Simulation summary

We ran PET-OMat-S (machine-learned potential) on PdCaP (P6₃/mmc, #194) and found that its atomic volume is 20.4 Å³ per atom.
When AlInSbBi (Pmm2) (-2.4% biaxial strain in the (010) plane) is calculated with hybrid DFT (HSE06), the atomic volume is 32.4 Å³ per atom.
When AlNi (P3m1, #156) is calculated with OFR2, the DOS near EF (about ±0.2 eV) is 0.587 states/eV per atom.
When TaLaCa₂O₆ (R-3, #148) (under 5 GPa) is calculated with DFT (r2SCAN), the length of lattice vector a is 5.873 Å, the unit-cell edge length c is 14.01 Å, the calculated density is 5.902 g/cm^3, the mean NN distance is 2.084 Å, the d_min(Ca–first shell) is 2.277 Å and the longest center-to-vertex distance in the Ca coordination polyhedron is 2.523 Å.
We ran HSEsol on In₂SrH₂ (P-3m1, #164) and found that its lowest zone-centre optic mode frequency (negative when imaginary) is 84.40 cm^-1.
When Cu₅Os (Cmmm, #65) is calculated with hybrid DFT (HSE06), the atomic volume is 12.3 Å³ per atom.
We ran DFT (PBEsol) on AuCaAs (P-6m2, #187) (+4.5% uniaxial deformation along [1-100], cell otherwise fixed) and found that its lowest zone-centre optic mode frequency (negative when imaginary) is 34.70 cm^-1.
We ran DFT (r2SCAN) on ZrZn5 (P2/m) and found that its length of lattice vector a is 4.034 Å, its b lattice parameter is 4.125 Å, its unit-cell edge length c is 5.983 Å, its calculated density is 7.402 g/cm^3, its mean NN distance is 2.664 Å and its average distance from Zr to its 12 nearest neighbors is 2.851 Å.
When InS (Pnnm, #58) (-2.4% biaxial strain parallel to (100)) is calculated with r2SCANh (remark: doubtful: the result may owe much to the strain of another method's geometry), the calculated E_gap is 2.67 eV. Measurements on unstrained InS (orthorhombic, Pnnm) find a band gap of 1.9 eV.
We ran vdW-DF2 on Al3NPAs (P3m1) (+1% uniaxial strain along [1-100]) and found that its atomic volume is 18.9 Å³ per atom.
We ran GFN1-xTB (tight binding) on zinc-blende SiGe (F-43m) (+3.6% biaxial strain in the (111) plane) and found that its strain energy is 26.46 meV atom⁻¹ and its mean biaxial stress (tension positive) is 4.701 GPa.
We ran r2SCAN+D3(BJ)-ATM on MgCd₅S₄Te₂ (Pmm2, #25) and found that its calculated E_gap is 1.15 eV.
We ran DFT (PBEsol) on Zn4S3Te (R3m) (-4.5% uniaxial strain along [0001], other dimensions held) and found that its strain energy is 18.01 meV atom⁻¹ and its uniaxial stress (tension positive) is -6.140 GPa.
When hexagonal close-packed Pd is calculated with DFT (PBEsol), the DOS near EF (about ±0.2 eV) is 2.361 states/eV per atom, the mean Fermi velocity ⟨vF⟩ is 2.522 10⁵ m/s, the G_Hill is 44.31 GPa, the Hill-averaged Young's modulus is 123.9 GPa, the elastic stiffness constant C11 is 278.2 GPa and the elastic stiffness constant C12 is 189.5 GPa. When Pd (Fm-3m) is measured, the shear modulus is 43 GPa (polycrystal, coarse-grained, fully dense) and the Young's modulus is 115 GPa.
We ran vdW-DF3-opt2 on Ba2SeH2 (P-3m1) (at 8 GPa) and found that its atomic volume is 22.6 Å³ per atom.
We ran DFT (PBEsol) on Ga₃RhCa (I4mm, #107) and found that its basal-plane ρλ is 9.920 10⁻¹⁶ Ω m², its ρ × λ parallel to the c axis is 11.64 10⁻¹⁶ Ω m², its Poisson's ratio (Hill) is 0.360, its polycrystalline longitudinal sound velocity is 4.212 km/s, its polycrystalline shear wave velocity is 1.972 km/s and its Debye temperature from elastic constants is 248.8 K.
We ran DFT (PBEsol) on CuCo₃Ca₂ (R-3m, #166) and found that its DOS near EF (about ±0.2 eV) is 0.778 states/eV per atom, its spin polarization P close to the Fermi level is -42.24 %, its G_Hill is 45.24 GPa, its Hill-averaged Young's modulus is 117.1 GPa, its elastic stiffness constant C11 is 168.2 GPa and its elastic stiffness constant C12 is 79.93 GPa.
When Zn₂Ca₂AsS₂Cl (Imm2, #44) is calculated with r2SCAN+D3(BJ)-ATM (remark: doubtful: it includes the strain energy of another functional's geometry), the formation energy per atom is -1.38 eV per atom.
We ran DFT (PBEsol) on SnNiPdTi (F-43m, #216) and found that its DOS near EF (about ±0.2 eV) is 0.646 states/eV per atom, its mean Fermi velocity ⟨vF⟩ is 3.160 10⁵ m/s, its elastic stiffness constant C11 is 163.8 GPa, its elastic stiffness constant C12 is 171.7 GPa and its elastic stiffness constant C44 is 62.99 GPa.
When Al₅Pt (P-3m1, #164) is calculated with OFR2, the atomic volume is 15.6 Å³ per atom.
We ran DFT (PBEsol) on Ir₂MoTa (I-4m2, #119) and found that its B0 is 314 GPa.
When In₂CuAgS₄ (I-42m, #121) is calculated with hybrid DFT (HSE06), the calculated E_gap is 1.14 eV.
When ordered Sn₀.₄Ge₀.₆S₀.₄Te₀.₆ (Cm, #8) (+0.5% [100] uniaxial strain) is calculated with hybrid DFT (HSE06), the calculated E_gap is 0.75 eV.
When ordered Sc₀.₅Al₀.₅N (P-4m2, #115) is calculated with DFT (r2SCAN), the atomic volume is 12.4 Å³ per atom.